We ran r2SCAN meta-GGA on Mn5Rh6Al (Cmmm) and found that its magnetic moment is 0.0 μB per atom. We ran r2SCAN meta-GGA on Sr3GeO5 (I4/mcm, #140) and found that its electronic permittivity by r2SCAN is 3.42. When a (0 0 1)-oriented YRh2Ge2 surface (I4/mmm, #139) is calculated with RPBE, the adsorption energy of H by RPBE is -0.11 eV, the adsorption energy of CO by RPBE is -0.869 eV and the adsorption energy of H less that of CO by RPBE is 0.76 eV. We ran HSE06 hybrid DFT on CaTiTeO6 (P312, #149) and found that its computed band gap is 4.4 eV. When a (0 0 1)-oriented Mg2Zr2Ag surface (I4/mmm, #139) is calculated with BEEF-vdW, on RPBE's structures, the adsorption energy of H by BEEF-vdW is -0.16 eV. We ran r²SCANh on Ga16Al15BAs32 (I-42m, #121) and found that its magnetic moment is 0.0 μB per atom. We ran the study of adsorption in BEEF-vdW (on RPBE's structures) on a (3 1 1)-oriented TaGa2 surface (Cmmm, #65) (slab: large) and found that its spread of the adsorption energy of O over BEEF-vdW's ensemble is 0.25 eV. When Ba4Nb2O9 (P6_3/m, #176) is calculated with r2SCAN meta-GGA, the density is 5.49 g/cm³ and the cohesive energy is 6.25 eV/atom.